Computed values

Task: estimate the r2SCAN+rVV10 result for trigonal Rb₂CuIrCl₆ (space group P3̄m1).
Answer: energy above hull (E_hull) 35 meV atom⁻¹, atomization energy per atom 3.50 eV atom⁻¹, crystallographic density Dx 4.36 g/cc and heat of formation with spin-orbit effects included -1.378 eV atom⁻¹

Q: What does r2SCAN shifted to the HSE06 gap give for orthorhombic magnesium tellurite (space group Pnma)?
A: The long-wavelength limit of the optical refractive index n∞ is 1.94, the electronic part of the relative permittivity (εel) is 3.74, the index of refraction n for 589 nm light is 1.98, the zero-frequency electronic birefringence Δn(0) is 0.078, the Δn at 589 nm is 0.084 and the Vd is 29.